According to HSE06, a (101)-oriented surface of tetragonal ScTa4Fe5 [P4/mmm] (8.9 Å thick) (remark: doubtful) has a vacuum work function of 3.89 eV.
According to r2SCAN+D3(BJ), Br substituting for O (site 5 of 5) in β-V2O5 [P21/m] (1 in 20) has a unit-cell edge length a of 6.391 Å, a unit-cell parameter b of 3.744 Å, a c-axis lattice parameter of 7.403 Å, an average distance from the impurity site to the 2 nearest atoms of 2.287 Å and a relative change in volume per atom of 12.74 %.
According to PBEsol, the B_i⁰ defect in trigonal La2Pd6Zn [P-3m1] (periodic cell with 27 atoms) has an average DOS within approximately ±0.4 eV of the Fermi level of 0.315 states/eV per atom.
According to r²SCAN, Mg2Hf3TiO10 [Cm] has a D_calc of 6.488 g/cm³, a nearest-neighbor distance averaged over all atoms of 1.973 Å, a unit-cell edge length a of 10.13 Å, a unit-cell parameter b of 3.903 Å, a c-axis lattice parameter of 10.26 Å and a cell angle beta (conventional cell) of 90.92 degrees.